crystal & system & functional & remark & thermochemical threshold energy at 0 K [eV] \\
\hline
gas-phase dissociative ionization e⁻ + i-C3F7OCH3 → (CF3)2CFOCH2 + H⁺ + 2 e⁻ & parent molecule: heptafluoroisopropyl methyl ether & PBE0-D3(BJ)//ωB97X-D3(BJ) & - & 17.72 \\
the gas-phase dissociative electron attachment e⁻ + iPr-amd → (CH3)2CHNCNCH(CH3)2⁻ + CH3 & parent molecule: the neutral radical of the N,N'-diisopropylacetamidinato ligand & r2SCAN-D4//ωB97X-D3(BJ) & not checked against measurements & 1.24 \\
dissociative attachment process e + InCl₂(NiPr₂) → Cl⁻ + InCl(NiPr₂) in the gas phase & - & PBE0-D3(BJ)//ωB97X-D3(BJ) & not checked against measurements & 0.17 \\
the gas-phase dissociative ionization e⁻ + CH2NHMe → NHMe⁺ (rearranged) + CH2 + 2 e⁻ & parent molecule: methylaminomethyl radical & B2GP-PLYP-D3(BJ)//ωB97X-D3(BJ) & not checked against measurements & 10.15 \\
F atom elimination from SnFBr₂ upon gas-phase electron capture to leave the SnBr₂⁻ anion & - & B2GP-PLYP-D3(BJ)//ωB97X-D3(BJ) & not checked against measurements & 1.20 \\
reaction CoI(CO)(g) + e⁻ → CoI(g) + CO⁺(g) + 2e⁻ & - & PBE0-D3(BJ)//ωB97X-D3(BJ) & not checked against measurements & 15.87 \\
gas-phase dissociative electron attachment e⁻ + Ir(acac)(C4H6) → Ir(C4H6) + acac⁻ & acac: acetylacetonato, ligand: butadiene & B2GP-PLYP-D3(BJ)//ωB97X-D3(BJ) & not checked against measurements & 2.61 \\
the gas-phase ion-pair formation e⁻ + ZrS2 → ZrS⁺ + S⁻ + e⁻ & - & ωB97M-V//ωB97X-D3(BJ) & not checked against measurements & 9.71 \\
the gas-phase dissociative ionization e⁻ + GeH3(NHMe) → GeH2(NHMe) + H⁺ + 2 e⁻ & - & B2GP-PLYP-D3(BJ)//ωB97X-D3(BJ) & not checked against measurements & 16.91 \\
the gas-phase dissociative electron attachment e⁻ + HCOF → FCO⁻ (much stretched) + H & - & CCSD(T)//ωB97X-D3(BJ) & not checked against measurements & 1.93 \\
gas-phase dissociative electron attachment e⁻ + SnH3(OSiMe3) → SnH2(OSiMe3)⁻ + H & - & PBE0-D3(BJ)//ωB97X-D3(BJ) & not checked against measurements & 0.76 \\
the gas-phase dissociative electron attachment e⁻ + TaCl2(OMe) → TaCl2⁻ + OCH3 & - & r2SCAN-D4//ωB97X-D3(BJ) & not checked against measurements; a ground state's spin is unsure & 3.72 \\